Simulation summary

Calculations on Ga at the Si site near the SiO2-on-GaN polar-face interfaces (5.7 Å into the amorphous SiO2 from interface 2, the N face, (000-1), of GaN against SiO2, at a site bonded to 4 O) with TASK (remark: one site in one model; shallow levels aren't counted) yield a thermodynamically stable charge state for EF at the GaN valence band maximum of 0.00 e and a thermodynamically stable charge state at EF = E_CBM in GaN of -1 e.